Simulation summary

Formula  Case  Method  Remark  Thermodynamically stable charge state with the Fermi level at the Si valence band maximum [e]  Stable charge state at the Si CBM [e]
Si dangling bond bonded to two O atoms and one Si atom near the interface between SiO2 and Si(110)  1.4 Å deep in a-SiO2, measured from interface 1  HISS  one site in one model; shallow levels aren't counted  1  0.00
near-interface dangling-bond defect on a Si atom bonded to three other Si atoms, in Al-doped HfO2/SiO2 on (001) silicon  interface 1 (SiO2 on the upper Si(001) face), 0.7 Å into the Si  HISS  one site in one model; shallow levels aren't counted  1  -1